With r2SCAN, we obtain for a nearest-neighbor C_Si–Zn_Si pair in c-Si (charge 0, C3v symmetry, local vibrational mode: the highest of 2, 2-fold degenerate) (remark: a nearby empty level may soften the modes too much; another spin is lower in r2SCAN) an isotope shift of the harmonic wavenumber (¹³C in place of ¹²C at the defect's C) of -20.3 cm-1.